Benchmark for Ca2Sb (I4/mmm)

Lattice constant a
- calculated, GGA-PBE: 4.784 Å
- calculated, GGA-PBEsol: 4.705 Å
- measured: 4.67 Å (X-ray diffraction)
- measured: 4.69 Å (tetragonal)

Lattice constant c
- calculated, GGA-PBEsol: 16.56 Å
- calculated, GGA-PBE: 16.76 Å
- measured: 16.39 Å (tetragonal)